Q: What does LDA on r²SCAN+rVV10 geometries give for the (110) 180° DW in polar Pca21-phase HfO2 (tetragonal pattern kept, polar planes in register) (remark: not checked against measurements)?
A: The DW energy is 388.9 mJ/m² and the barrier for the whole wall to move one step with oxygen crossing the cation plane is 768.2 mJ/m².

Q: What does rev-vdW-DF2 give for the band of the symmetric Mo-Cl stretch of Cl bonded to Mo (one mode per cell) at the reacting site before the step O-MoCl4* + AlEt3 → O-MoEtCl3* + AlEt2Cl (earlier: MoCl5 binds at O-H and loses Cl as HCl) on hydroxylated α-cristobalite SiO2(101) (single silanols, 4.9 OH/nm²) (cell area 1.6 nm²) (remark: not checked against measurements)?
A: The infrared intensity I⊥ (per cell, field perpendicular to the surface plane) is 18 km/mol.